Crystal, Symmetry, System, Functional, Result
PtCo2Cu3, P-6m2, -, DFT (r2SCAN), density of states within about 0.2 eV of the Fermi level 0.443 states/eV per atom; spin polarisation near the Fermi level -31.96 %; largest spin moment on one atom 1.992 μB
MgZrN2, R-3m, -, DFT (PBEsol), volume 11 Å³ per atom
KHF2, R-3m, -, hybrid DFT (HSE06), computed band gap 8.7 eV
Cs2PbSeSO8, R3m, -, DFT (PBEsol), formation energy -1.5 eV per atom
ordered In0.25Al0.75Se, P6_3mc, -, HSE06+D3(BJ), volume 25 Å³ per atom
Mo4CoP, I422, -, r2SCAN+SOC, volume 14 Å³ per atom
GaBiCl6, P312, -, SevenNet-0+D3(BJ) (machine-learned potential), volume 28 Å³ per atom
TaB, Cmcm, -, MS-B86bl, density of states within about 0.2 eV of the Fermi level 0.206 states/eV per atom; mean Fermi velocity 6.753 10⁵ m/s
RuRhCdSn, F-43m, on the lattice of RuRhZnSn, DFT (LDA), density of states within about 0.2 eV of the Fermi level 0.317 states/eV per atom; mean Fermi velocity 7.091 10⁵ m/s
Nb4Ru3Al, P4/mmm, -, DFT (r2SCAN), density of states within about 0.2 eV of the Fermi level 0.939 states/eV per atom
MgHg3S2SeTe, Cm, -, hybrid DFT (HSE06), formation energy -0.5 eV per atom
CdZn2STe2, I-4m2, -, DFT (r2SCAN), volume 27 Å³ per atom